{"formula": "methylated a-SiO2 slab modeling SiOCH, bearing 2.8 Si-CH3 groups and 1.4 OH groups per nm²", "case": "reaction Ru(tmm)(CO)3 → Ru(tmm)(CO)2* + CO (Ru(tmm)(CO)3 = tricarbonyl(trimethylenemethane)ruthenium) at a full inhibitor layer of HCOOH (bound by HCOOH + OH* → CHO2* + H2O; 1.4 per nm²), less one molecule per cell,, 1.45 nm² of surface per supercell", "xc": "HSE06-D3(BJ)//r²SCAN+rVV10", "remark": "not checked against measurements; one patch of a glass that a learned potential made; the slab may have a lower form", "reaction energy from the separated reactants to the adsorbed products [eV]": 0.83, "ΔE_rxn (separated reactants → separated products) [eV]": 1.10}